Computed values

Crystal	Space group	System	Theory	Remark	Surface energy σ [J/m2]
Sr2PtAl	R3m	(11-20) surface, 10.8 Å film	HSE06	doubtful: it includes the strain energy of another functional's geometry	0.64
ordered In0.8Al0.2As0.6Sb0.4 (11-20) surface	R3m	6.5 Å thick layer	r2SCAN	-	0.52
Ga5Co2La (010) surface	Immm	6.8 Å thick layer	HSE03	doubtful: it includes the strain energy of another functional's geometry	1.30
GaCu2Y2 (010) surface	C2/c	8.1 Å thick layer	r2SCAN+SOC	doubtful: it includes the strain energy of another functional's geometry	1.36
Ga5As2Sb3	I-4m2	(100) surface, 6.3 Å film	GAM	doubtful: it includes the strain energy of another functional's geometry	0.41
Ag2MgCa3 (110) surface	P4/mmm	10.3 Å thick layer	r2SCAN	-	0.61
MnFe2Co	P-6m2	(11-20) surface, 4.9 Å film	SevenNet-l3i5 (machine-learned potential)	-	3.40
Cu3Ag2Co (10-10) surface	P-3m1	9.2 Å thick layer	HSE12s	doubtful: it includes the strain energy of another functional's geometry	1.00
Cu2Au13 (110) surface	P-1	7.9 Å thick layer	WC	doubtful: it includes the strain energy of another functional's geometry	1.51
Ga4GeSb2Te (100) surface	I-42m	9.0 Å thick layer	PBEsol	-	0.79
PtMgAs (110) surface	F-43m	12.8 Å thick layer	vdW-DF3-opt2	doubtful: it includes the strain energy of another functional's geometry	1.02
Sn6AgAu2Pd3 (100) surface	C2/m	13.2 Å thick layer	PBEsol	-	1.00
Sn2SrTe3 (11-20) surface	P-3m1	4.5 Å thick layer	HSE06	-	0.20
RhIr3 (100) surface	I4/mmm	9.5 Å thick layer	HISS	doubtful: it includes the strain energy of another functional's geometry	3.45
Cu4CaP2 (001) surface	P42/mnm	9.4 Å thick layer	PBEsol	-	1.28
SnFeMnTa (110) surface	F-43m	8.6 Å thick layer	r2SCAN+rVV10	-	1.64